First-principles data

According to HSE06+rVV10 on r²SCAN+rVV10 geometries, one K atom on suspended single-layer 1H-MoSe2 with a vacancy cluster of one Mo plus three nearest-neighbour Se atoms, cut from the top face (remark: the same calculation in r2SCAN+rVV10 missed its lab check) has an adsorption energy at the most stable site, relative to the isolated atom (positive = bound) of 2.83 eV, a penetration transition-state energy vs. free atom of -0.52 eV, a relative energy of the deepest site (zero: adatom on pristine sheet) of -1.25 eV and a relative energy of the pass-through transition state (zero: adatom on pristine sheet) of 1.06 eV. According to RPBE-D3(0) on r²SCAN+rVV10 geometries, one N atom on defective freestanding ML 1H-WS2 (single S vacancy in the top plane) (remark: barely checked against measurements) has an adsorption energy at the most favorable site (isolated-atom reference, positive if exothermic) of 6.10 eV, an adsorption energy referenced to ½ N2, at the deepest site of -1.07 eV and a change in adsorption energy from the pristine sheet to the deepest site, negative if more strongly bound of -4.87 eV. At the RPBE on r²SCAN+rVV10 geometries level, one Mg atom on free-standing monolayer 1H-MoTe2 with one Mo vacancy (remark: the same calculation in r2SCAN+rVV10 missed its lab check) shows an adsorption energy at the most stable site, relative to the isolated atom (positive = bound) of 2.79 eV, a penetration transition-state energy vs. free atom of -2.79 eV, a relative energy of the deepest site (zero: adatom on pristine sheet) of -2.78 eV and a relative energy of the pass-through transition state (zero: adatom on pristine sheet) of -2.78 eV. According to RPBE on rescaled r²SCAN geometries, the Ti_Al + O_i defect complex in cubic RuAl (ruthenium aluminide) [Pm-3m, #221] (CsCl structure type, 108 lattice sites, pair separation 4.52 Å, no common host nearest neighbours, O with 2 Al and 1 Ru nearest neighbours) (remark: not checked against measurements) has a binding energy of the complex (positive if association is favoured) of 0.011 eV. According to RPBE-D3(0) on r²SCAN+rVV10 geometries, one P atom on free-standing monolayer 1H-MoS2 with two S vacancies, one in each face and as close as they can be (remark: barely checked against measurements) has an adsorption energy at the most favorable site (isolated-atom reference, positive if exothermic) of 4.31 eV and a change in adsorption energy from the pristine sheet to the deepest site, negative if more strongly bound of -3.45 eV. According to RPBE on rescaled r²SCAN geometries, the C_i-H_i defect pair in hexagonal Ru (ruthenium) [P6_3/mmc, #194] (96-site cell, pair separation 5.16 Å, no common host neighbours, C with 6 and H with 6 Ru neighbours) (remark: not checked against measurements) has a binding energy of the complex (positive if association is favoured) of -0.001 eV. According to HSE06+rVV10 on r²SCAN+rVV10 geometries, one Cs atom on free-standing monolayer 1T-ZrS2 with two S vacancies, one in each face and as close as they can be (remark: the same calculation in r2SCAN+rVV10 missed its lab check; the empty opening is metastable) has an adsorption energy at the most stable site, relative to the isolated atom (positive = bound) of 2.72 eV, a penetration transition-state energy vs. free atom of -0.22 eV, a relative energy of the deepest site (zero: adatom on pristine sheet) of 0.35 eV and a relative energy of the pass-through transition state (zero: adatom on pristine sheet) of 2.85 eV. At the DFT (r2SCAN) level, the N-N pair (N off-centre on a vacant Ni site) in NiSi [Pnma] (MnP type structure, 96-site supercell, 3.50 Å apart, on lattice sites 2.69 Å apart, sharing no host neighbours, each N beside 3 Si and 1 Ni) (remark: not checked against measurements; may include binding to the vacancy beside N; the interaction reaches far, so further shells and periodic images may matter) shows a binding energy of the complex (positive if association is favoured) of -0.182 eV.